Within GW (G0W0@r2SCAN), Ba$_2$Bi$_2$O$_2$Te$_3$ (No. 12) (start: r²SCAN) is found to have a computed E$_g$ of 1.92 eV.